| formula | space group | system | theory | remark | result |
|---|---|---|---|---|---|
| hydrogen-free a-SiOC containing 9 at.% carbon (Si₄₂C₁₀O₆₄ cell) | - | reaction Si-C + HF → Si-F + H-C of one molecule with one Si-C bond, at one 2.05 Å bond picked for a low transition state, with the attacked Si bonded to 2 O and 2 C, and the leaving C to 4 Si at angles of 100°, 101° and 113° to the bond, with the molecule beside it, before it reacts | r²SCAN+rVV10 | the glass is a bond-switching model | Si–C distance (attacked atom to leaving atom) 2.04 Å; distance between the attacked Si and the F of the molecule 3.90 Å; separation between the incoming molecule's F and the transferred H 0.95 Å; C···H distance (leaving atom to transferred atom) 4.41 Å |
| gas-phase reaction Hf(CH3O)(MeCp)2(CH3) + C6H5OH → Hf(OC6H5)(MeCp)2(CH3) + CH3OH | - | second reactant: a molecular model of a phenolic hydroxyl; surface modeled: an oxidised carbon mask, or a resist | transition-state theory with Eckart tunneling on ωB97M-V//ωB97X-D3(BJ) | not checked against measurements; overstated, as the saddle lies below the reactants | common logarithm of the limiting high-pressure reaction probability per collision at 100 °C -6.5; common logarithm of the limiting high-pressure reaction probability per collision at 200 °C -6.8; common logarithm of the limiting high-pressure reaction probability per collision at 300 °C -6.9; common logarithm of the limiting high-pressure reaction probability per collision at 400 °C -7.0 |
| single palladium atom on free-standing graphene with a C monovacancy under a 4% biaxial tensile strain | - | - | rev-vdW-DF2 on r²SCAN+rVV10 geometries | not checked against measurements; the saddle is unconfirmed; leaving the opening costs more | cross-layer diffusion barrier starting at the landing site 1.83 eV |
| an interstitial O2 molecule in amorphous In-Ga oxide (In:Ga = 2:1) | - | at a site beside a void where it rests at charge 0 as a triplet O2 molecule, with O bonded to no metal, and O bonded to In at 2.62 Å, Fermi level at the conduction band minimum, against O2 gas | hybrid DFT (HSE06) | a learned potential made the glass; not checked against measurements, and a related check on crystals missed; without dispersion; one site in one model | E^f (q = 0) 2.04 eV; E^f (q = -1) 1.33 eV; E^f (q = -2) 0.50 eV |
| neutral I atom interacting with a neutral Hg atom in vacuum | - | zero of energy at infinitely separated atoms, lowest electronic state obtained | scalar-relativistic ωB97M-V | not checked against measurements | pair interaction energy at an interatomic distance of 2.6 Å -0.588 eV |
| TiSi2 | Fddd | (001) surface, axes: 4.8 × 8.3 × 8.5 Å | r²SCAN+rVV10//rev-vdW-DF2 | not checked against measurements | γ_surf 2.25 J m⁻² |
| gaseous GaCl2(OH2) | - | name: aquadichlorogallium | binary-encounter-Bethe (BEB) theory on Hartree-Fock orbitals with an ωB97M-V threshold | not checked against measurements | Maxwellian electron-impact ionization rate coefficient at Te = 2 eV 3.1e-16 m³/s; Maxwellian electron-impact ionization rate coefficient at Te = 3 eV 2.4e-15 m³/s; Maxwellian electron-impact ionization rate coefficient at Te = 5 eV 1.6e-14 m³/s; Maxwellian electron-impact ionization rate coefficient at Te = 10 eV 8e-14 m³/s |
| Mo(110), with half a layer of O in threefold hollows (2×1) | - | surface Mo atom (bonded to 2 O and 10 Mo, and to Cl of the adsorbate; 1.1 Å below the adsorbate-free surface's top heavy atom; one of 2 alike) beside reacted TiCl4 (split into Cl2Ti (on Mo and O) and 2 × Cl (on Mo)), coverage 0.89 per nm² | r²SCAN+rVV10 | other products may be lower | shortest Mo–O bond 2.04 Å; largest bond length d(Mo–O) 2.09 Å; shortest Mo–Mo bond length 2.69 Å; maximum bond distance r_max(Mo–Mo) 3.17 Å; distance from surface Mo to the bonded Cl atom of the adsorbate 2.59 Å |
| wurtzite AlN | - | C substituting for N, zero charge, 1 unpaired e⁻, directional avg. | HSE06 (partly with r²SCAN force constants) + T-matrix and Boltzmann transport | the same calculation in r2SCAN missed its lab check; leaves out scattering by the defect's spin or reorientation; from a small supercell, whose images affect the defect strongly | lattice thermal conductivity (LTC) with 1 × 10^17 defects/cm^3 at room temperature 339 W m-1 K-1; lattice thermal conductivity at room temperature for a defect concentration of 1 × 10¹⁸ cm⁻³ 333 W m-1 K-1; lattice heat conductivity for 1 × 10¹⁹ defects per cubic centimeter at room temperature 285 W m-1 K-1; phonon thermal conductivity at room temperature and a defect density of 1 × 10²⁰ cm⁻³ 152 W m-1 K-1; lattice thermal conductivity at room temperature for a defect concentration of 1 × 10²¹ cm⁻³ 46.5 W m-1 K-1 |
| near-interfacial V_O in an amorphous Al₂O₃/InGaZn₄O₇ bilayer, both layers amorphous | - | 1.3 Å into the amorphous Al2O3 from interface 2, total charge +2, reaction: H in the O vacancy + H on a nearby anion → the vacancy + H2 | HSE06 + transition-state theory with a kT/h prefactor | one path at one site in one model; may include a change elsewhere in the stack; the reactants have a lower arrangement; not checked against measurements | log10(kf/s⁻¹) with zero-point energy correction at 125 °C 8.7; log10(kf/s⁻¹) with zero-point energy correction at 400 °C 10.7 |
| electron-induced heterolytic cleavage TeHBr → TeBr⁺ + H⁻ in the gas phase | - | - | B2GP-PLYP-D3(BJ)//ωB97X-D3(BJ) | not checked against measurements | thermodynamic threshold energy at 0 K 10.57 eV |
| B₂H₆/Si(111):H, with each top-layer Si bonded to a single H | - | adsorbed as the whole molecule, 0.87 per square nanometre | r²SCAN+rVV10 in VASP | not checked against measurements | Ead (negative values indicate attraction to the surface) -0.16 eV |
| RhF₄(a) → RhF₃(a) + F(a) on RhAl(110)-Al/Rh | - | - | harmonic transition-state theory on r²SCAN+rVV10//rev-vdW-DF2 | the same calculation in rev-vdW-DF2 missed its lab check on barriers; further bonds break past the saddle | log10 k_fwd (s⁻¹) at 200 °C 7.4; log10 k_fwd (s⁻¹) at 300 °C 8.7; log10 k_fwd (s⁻¹) at 400 °C 9.7; base-10 logarithm of the per-site reverse rate constant in s⁻¹ at 300 °C and unit coverages 13.1 |
| MAX-phase Ti₂GaC | - | r²SCAN geometry | DFT (r2SCAN) | - | ⟨vF⟩ 5.15 ×10⁵ m/s |
| one added water molecule (whole or as two hydroxyls) in amorphous In-Ga oxide (In:Ga = 1:2) | - | at a site beside a void where it rests at charge 0 as two hydroxyls, with O bonded to Ga at 1.84 Å, Ga at 1.94 Å, and O bonded to Ga at 1.93 Å, Ga at 2.01 Å | HISS | a learned potential made the glass; not checked against measurements, and a related check on crystals missed; one site in one model | energy difference ΔE (two hydroxyls minus intact molecule) -0.81 eV |
| neutral Se atom interacting with a neutral Rb atom in vacuum | - | lowest electronic state found, unrestricted calculation | scalar-relativistic r²SCAN | - | mean-square total spin ⟨S²⟩ at a distance of 0.7 Å 0.75; mean-square total spin ⟨S²⟩ at a distance of 0.8 Å 0.75; mean-square total spin ⟨S²⟩ at a distance of 0.9 Å 0.75; mean-square total spin ⟨S²⟩ at a distance of 1 Å 0.75; mean-square total spin ⟨S²⟩ at a distance of 1.1 Å 0.75; mean-square total spin ⟨S²⟩ at a distance of 1.2 Å 0.75 |
| a shorted capacitor of tetragonal (P4mm) BaTiO3 (001) between SrO-ended SrRuO3(001) electrodes | - | 17 cation planes thick, ending in TiO2, at -2.2% biaxial strain, cubic perovskite SrRuO3 strained to fit the film, abrupt single-domain model | PBEsol on r²SCAN+rVV10 geometries | not checked against measurements; sensitive to spin; a band edge is near the Fermi level in r2SCAN+rVV10, so carriers may spill into the film | out-of-plane electric field in the film (negative when opposite to the polarization) -3.4 MV/cm |
| gaseous BF(NH2)2 | - | name: diaminofluoroborane | CCSD(T)//ωB97X-D3(BJ) | - | first vertical ionization energy 9.88 eV |
| amorphous SiO₂ surface bearing 4.1 OH groups per nm² | - | reaction [C5H13O2Si]* + Mo(cht)(CO)3 → [C5H13O2Si]Mo(cht)(CO)2* + CO (Mo(cht)(CO)3 = tricarbonyl(cycloheptatriene)molybdenum) at a full inhibitor layer of trimethoxy(propyl)silane (bound by Si(nPr)(OMe)3 + H* → SiC5H13O2* + CH4O; 2.8 per nm²), less one molecule per cell,, 1.45 nm² supercell | rev-vdW-DF2//r²SCAN+rVV10 | not checked against measurements; one patch of a glass that a learned potential made; the slab has a lower form | ΔEr for forming the adsorbed products from the non-interacting reactants 0.82 eV; reaction energy to the fully separated products, referenced to the separated reactants 0.94 eV |
| amorphous Ga-Zn-O with Ga:Zn = 2:1 | - | Ga atom (bonded to 4 O; 3.84 Å from the defect) at interstitial H (charge -1; as H on metal; nearest metals Ga at 1.7 Å, Ga at 1.8 Å, Ga at 3.2 Å, Ga at 3.3 Å and Ga at 3.6 Å) | LAK on r²SCAN geometries | such values missed their lab check; a learned potential made the glass; usually not the lowest form at this charge; includes a lasting rearrangement of the glass | NQCC C_Q for Ga-71 -27.2 MHz |
| defective CaTiO₃ in the perovskite structure with 1 Ca vacancy and 2 Ti-site Nb per 8 f.u. | - | space group P1, fully optimized lattice, most stable atomic arrangement found | r²SCAN+rVV10 | not checked against measurements | effective coordination number of Nb 5.8; max. Nb displacement from ideal site 0.15 Å; average bond length dav of Ti 1.947 Å; minimum Ti bond distance d_min 1.826 Å; effective coordination number of Ti 5.8; max. Ti displacement from ideal site 0.18 Å |
| alpha-Al2O3 | R-3c | Br on O's site, net spin 0 μB at charge +5 and 1 μB at charge +4 | DD-r²SCAN | it has rearranged away from the named sites; one charge is never the lowest (negative U); an unsure charge correction; such values missed their lab check | reorganization energy in charge state +5, from the optimized geometry of charge state +4 2.57 eV; SHR in charge state +5, from the geometry of charge state +4 40; effective phonon energy ħΩ in charge state +5, along the +5/+4 configuration coordinate 60 meV; reorganization energy in charge state +4, from the optimized geometry of charge state +5 2.35 eV; SHR in charge state +4, from the geometry of charge state +5 57; effective phonon energy ħΩ in charge state +4, along the +5/+4 configuration coordinate 37 meV |
| gas-phase reaction [La(OiPr)3]2 → 2 La(OiPr)3 | - | - | ωB97M(2)//PBE0-D3(BJ) | not checked against measurements | enthalpy of dissociation at 298 K 239.3 kJ mol⁻¹ |
| unsupported (110) nanosheet comprising 6 cationic layers of t-HfO₂ (P42/nmc) | - | Miller indices based on a 3.6 × 3.6 × 5.2 Å unit cell, in-plane lattice constants relaxed with symmetry imposed, areas taken before relaxation, unpassivated | r²SCAN+rVV10 | not checked against measurements | total energy of the corresponding bulk phase relative to the bulk m-phase (P21/c) 127.8 meV per cation |